Calculated properties

At the r2SCAN+rVV10 level, trisilylamine adsorbed on amorphous SiO2 with 4.1 Si-CH3 per nm² (coverage 0.69 per nm², intact) (remark: one small patch, and a learned potential made the glass) shows a shortest nonbonded distance from adsorbate Si to surface O of 3.20 Å.